CdGeO<sub>4</sub>Zn (Cm), neutral oxygen vacancy defect (VO) (site 1 of 8), 28-atom host supercell, chemical potentials taken from the elemental phases | r2SCAN+D3(BJ)-ATM | E<sub>form</sub> 4.15 eV
Al<sub>8</sub>EuFe<sub>4</sub> (I4/mmm), neutral iron vacancy defect (VFe), 26-atom host supercell, chemical potentials taken from the elemental phases | r²SCAN (remark: doubtful) | E<sub>form</sub> 1.81 eV
C<sub>5</sub>Si<sub>4</sub>Ti (I-4), neutral silicon antisite on the carbon site (SiC) (next to 4 Si), 40-atom host supercell, chemical potentials taken from the elemental phases | GGA-PBEsol | E<sub>form</sub> 2.63 eV
SrPtAl2 (R-3m), neutral Pt-on-Al antisite, 32-atom cell, from the pure elements | r²SCAN (remark: doubtful) | E<sub>form</sub> -0.44 eV